According to TASK on r2SCAN+rVV10 geometries, a shorted capacitor of polar (Pca21) Hf0.5Zr0.5O2 (001) between W(110) electrodes (8 cation planes thick, ordered alloy, bcc W strained to fit the film, abrupt single-domain model, polarization counted from cubic fluorite, with Zr in place of all the outermost cations at its top interface, polarized toward the top interface) (remark: the same calculation in HSE06 missed its lab check) has an n-type SBH (polarization away from the interface) of 1.90 eV, an electron Schottky barrier height with polarization pointing toward the interface of 2.48 eV, a φ$_{Bp}$ at the interface where P points from the electrode into the film of 3.45 eV and a Schottky barrier for holes Φ$_{Bp}$ (P toward the contact) of 2.88 eV.
According to TASK on r2SCAN+rVV10 geometries, the short-circuited TiN(111)/Pca2_1-ZrO$_{2}$(001)/TiN(111) heterostructure with each electrode terminated by its Ti plane (10 cation planes thick, rock-salt TiN strained to fit the film, abrupt single-domain model, polarization counted from cubic fluorite) (remark: the same calculation in HSE06 missed its lab check; a band edge is near the Fermi level in r2SCAN+rVV10, so carriers may spill into the film; electrons in the film probably pin an interface's barrier) has an n-type SBH (polarization away from the interface) of 1.07 eV, an electron Schottky barrier height with polarization pointing toward the interface of 0.11 eV, a φ$_{Bp}$ at the interface where P points from the electrode into the film of 4.07 eV and a Schottky barrier for holes Φ$_{Bp}$ (P toward the contact) of 5.03 eV.
According to HSE06 band edges on the r2SCAN+rVV10 line-up, a shorted capacitor of polar (Pca21) Hf0.5Zr0.5O2 (001) between Ti-ended TiN(111) electrodes (8 cation planes thick, ordered alloy, rock-salt TiN strained to fit the film, abrupt single-domain model, polarization counted from cubic fluorite, with 1/2 O removed and 1/2 F added for each outermost cation at its top interface, polarized toward the top interface) (remark: this method missed its lab check) has an n-type SBH (polarization away from the interface) of 1.34 eV, an electron Schottky barrier height with polarization pointing toward the interface of 1.20 eV, a φ$_{Bp}$ at the interface where P points from the electrode into the film of 4.43 eV and a Schottky barrier for holes Φ$_{Bp}$ (P toward the contact) of 4.58 eV.
According to RPBE on r2SCAN+rVV10 geometries, a short-circuited Mo(110)/wurtzite Al$_{0.67}$Sc$_{0.33}$N(0001)/Mo(110) capacitor (8 cation planes thick, ordered alloy with zigzag chains of the rarer cation, bcc Mo strained to fit the film, abrupt single-domain model, with 1/3 N removed for each outermost cation at its top interface, polarized away from the top interface) (remark: the same calculation in HSE06 missed its lab check) has an n-type SBH (polarization away from the interface) of 0.72 eV, an electron Schottky barrier height with polarization pointing toward the interface of 1.31 eV, a φ$_{Bp}$ at the interface where P points from the electrode into the film of 2.28 eV and a Schottky barrier for holes Φ$_{Bp}$ (P toward the contact) of 1.69 eV.